Simulation summary

tetragonal TiO₂ (space group No. 137), keeping the HfO₂ lattice
functional: DFT-LDA
lowest q = 0 optical phonon frequency ν_opt (minus sign if imaginary): -125.4 1/cm
mean electronic dielectric constant ε∞: 8.748
isotropically averaged refractive index n(λ → ∞): 2.958
lab value: unstrained TiO2 (anatase, I41/amd): refractive index = 2.55 (in air); unstrained TiO2 (rutile, P42/mnm): electronic permittivity = 7.3 (square of refractive index)

tetragonal BaGa₂ZrO₆ (space group No. 123)
functional: DFT (PBEsol)
lowest q = 0 optical phonon frequency ν_opt (minus sign if imaginary): -279.2 1/cm

rock-salt ZrN (space group Fm-3m), +1.5% biaxial strain in the (001) plane
functional: MACE-MPA-0 (machine-learned potential)
lowest q = 0 optical phonon frequency ν_opt (minus sign if imaginary): 382.8 1/cm

trigonal ordered Cd₀.₅Zn₀.₅O (space group No. 156), -2% [0001] uniaxial strain
functional: DFT (PBEsol)
lowest q = 0 optical phonon frequency ν_opt (minus sign if imaginary): 32.41 1/cm

hexagonal ordered Ta₀.₅Nb₀.₅Al₃ (space group No. 187)
functional: PET-MAD-S 1.6 (machine-learned potential)
lowest q = 0 optical phonon frequency ν_opt (minus sign if imaginary): -112.7 1/cm

BAl3As4 (space group P-4m2)
functional: PET-OMAD-S (machine-learned potential)
lowest q = 0 optical phonon frequency ν_opt (minus sign if imaginary): 71.81 1/cm

rhombohedral GeSe
functional: DFT (PBEsol)
lowest q = 0 optical phonon frequency ν_opt (minus sign if imaginary): 67.44 1/cm

zinc-blende GaP (space group F-43m), +2% uniaxial strain along [110]
functional: DFT-LDA
lowest q = 0 optical phonon frequency ν_opt (minus sign if imaginary): 359.9 1/cm

hexagonal ordered W₀.₅Mo₀.₅S₂ (space group No. 187), +1% [11̄00] uniaxial strain
functional: PBE+D3(BJ)
lowest q = 0 optical phonon frequency ν_opt (minus sign if imaginary): 32.12 1/cm
mean electronic dielectric constant ε∞: 12.22
isotropically averaged refractive index n(λ → ∞): 3.496

orthorhombic BaMnSTe (space group No. 25)
functional: PET-OMat-S (machine-learned potential)
lowest q = 0 optical phonon frequency ν_opt (minus sign if imaginary): -62.57 1/cm

tetragonal SrHfSb₂Se₂ (space group No. 99), keeping the SrHfSb₂Te₂ lattice
functional: r2SCAN meta-GGA
lowest q = 0 optical phonon frequency ν_opt (minus sign if imaginary): -77.22 1/cm

In3Ga2N5 (space group R3m)
functional: PET-OMAD-S (machine-learned potential)
lowest q = 0 optical phonon frequency ν_opt (minus sign if imaginary): 54.77 1/cm